DFT results

K2TaNbO6 in R3m, -1.5% biaxial strain in the (0001) plane by PET-OMat-S (machine-learned potential) → strain energy 5.340 meV per atom, average in-plane stress (σxx + σyy)/2 (tensile > 0) -4.380 GPa
GaSc3O6 in No. 146, +0.5% isotropic strain within the (0001) plane by PET-OMat-S (machine-learned potential) → strain energy 0.612 meV per atom, average in-plane stress (σxx + σyy)/2 (tensile > 0) 1.692 GPa
iron (Fe) in No. 139, biaxially strained by +2% in the (001) plane, cell otherwise fixed by EAM (force field) (remark: doubtful) → strain energy 3.246 meV per atom, average in-plane stress (σxx + σyy)/2 (tensile > 0) 2.248 GPa
4H-SiC in P63mc, +3.6% shear strain between [11-20] and [1-100] by EDIP (force field) → strain energy 6.405 meV per atom, stress in shear 5.433 GPa